Simulation summary

(100)-(2×1) Si0.5Ge0.5 with one F on each dimer atom, etch step F2(g) → F (on a further Ge) + F (on its neighbour Si and the site's own Ge), with the surface's Si-Ge (the named bond) parted (the first reaction of F2 near the Ge-Si back bond of (*Si)2(*SiF)GeF), at a site where one Si atom starts bonded to Si at 2.35, Ge at 2.39, Ge at 2.40, Ge at 2.40 Å, 1.22 nm² cell by transition-state theory on HSE06-D3(BJ)//r2SCAN+rVV10 (remark: r2SCAN+rVV10 missed its lab check on barriers; another bond may react more easily; one random arrangement of the alloy) => log10(rate/s⁻¹) per free site, from the gas at 1 Torr and 25 °C 1.0, log10(rate/s⁻¹) per free site, from the gas at 1 Torr and 250 °C 1.9, log10(rate/s⁻¹) per free site, from the gas at 1 Torr and 600 °C 2.6
amorphous SiO2 slab terminated with OH at an areal density of 4.1 nm⁻², etch step (*O)2SiCl2 + HF(g) → (*O)SiCl2F + *OH (HF breaking the Si-O back bond; once the site has reacted with 1 HCl), 1.45 nm² slab cell, reaction at the Si with starting bonds of 1.60 and 1.61 Å to O and 2.02 and 2.04 Å to Cl, of which the 1.61 Å one is cleaved by transition-state theory on HSE06-D3(BJ)//r2SCAN+rVV10 (remark: r2SCAN+rVV10 missed its lab check on barriers; one patch of a glass that a learned potential made; one site of one small amorphous model; the surface is metastable, as it has a lower form) => log10(r/s⁻¹) for barrier crossing per vacant site from the gas at 1 Torr and 25 °C -12.4, log10(r/s⁻¹) for barrier crossing per vacant site from the gas at 1 Torr and 250 °C -6.2, log10(r/s⁻¹) for barrier crossing per vacant site from the gas at 1 Torr and 600 °C -2.7, log10(k/s⁻¹) for barrier crossing from the adsorbed state at 25 °C -12.3, log10(k/s⁻¹) for barrier crossing from the adsorbed state at 250 °C -1.9, log10(k/s⁻¹) for barrier crossing from the adsorbed state at 600 °C 3.7
Si(100)(2×1)-H, one H atop each dimer atom, etch step (*Si)Si(OH)3 + H2O2(g) → *Si(OH) + Si(OH)4(g) (H2O2 breaking the last Si-Si back bond; once the site has reacted with 2 H2O), 1.18 nm² surface cell by transition-state theory on rev-vdW-DF2//r2SCAN+rVV10 (remark: r2SCAN+rVV10 missed its lab check on barriers; a lower path may exist) => log10(rate/s⁻¹) per free site, from the gas at 1 Torr and 25 °C -4.3, log10(rate/s⁻¹) per free site, from the gas at 1 Torr and 250 °C -2.0, log10(rate/s⁻¹) per free site, from the gas at 1 Torr and 600 °C -0.7, log10(k/s⁻¹) from the adsorbed state at 25 °C -0.2, log10(k/s⁻¹) from the adsorbed state at 250 °C 4.9, log10(k/s⁻¹) from the adsorbed state at 600 °C 7.6
hydrogen-terminated Ge(001)-2×1 surface, reaction SiCl2(g) + H* → SiHCl2* (insertion in a surface bond) at a surface Sn atom next to Ge, 2.56 nm² surface cell by transition-state theory on rev-vdW-DF2//r2SCAN+rVV10 (remark: not checked against measurements) => log10(rate/s⁻¹) per free site from the gas at 1 Torr, 300 °C 2.3, log10(rate/s⁻¹) per free site from the gas at 1 Torr, 400 °C 2.2, log10(rate/s⁻¹) per free site from the gas at 1 Torr, 500 °C 2.2, log10(k/s⁻¹) from the adsorbed state at 300 °C 8.1, log10(k/s⁻¹) from the adsorbed state at 400 °C 8.8, log10(k/s⁻¹) from the adsorbed state at 500 °C 9.3
(110) face of germanium capped with hydrogen atoms, reaction Ge2H6(g) + H* → GeH3* + GeH4(g) (exchange with a surface group; the molecule's Ge atom gives one of its own H atoms to the leaving group, and takes the surface's) at a surface Ge atom, 1.36 nm² surface cell by transition-state theory on ωB97M-V//r2SCAN+rVV10 with a CCSD(T) cluster correction (remark: not checked against measurements) => log10(rate/s⁻¹) per free site from the gas at 1 Torr, 300 °C -9.1, log10(rate/s⁻¹) per free site from the gas at 1 Torr, 400 °C -7.2, log10(rate/s⁻¹) per free site from the gas at 1 Torr, 500 °C -5.8, log10(k/s⁻¹) from the adsorbed state at 300 °C -1.1, log10(k/s⁻¹) from the adsorbed state at 400 °C 1.1, log10(k/s⁻¹) from the adsorbed state at 500 °C 2.6
β-Si3N4(0001) surface with 6.0 NH2/nm² and 6.0 NH/nm², reaction N-H* + Si2Cl6 → N-Si(SiCl3)Cl2* + HCl (first ligand exchange; SiCl3 = trichlorosilyl), 1.50 nm² surface cell by transition-state theory on RPBE//r2SCAN+rVV10 (remark: r2SCAN+rVV10 missed its lab check on barriers) => log10(rate/s⁻¹) per free site from the gas at 1 Torr, 100 °C -20.8, log10(rate/s⁻¹) per free site from the gas at 1 Torr, 200 °C -16.6, log10(rate/s⁻¹) per free site from the gas at 1 Torr, 300 °C -13.8, log10(rate/s⁻¹) per free site from the gas at 1 Torr, 400 °C -11.9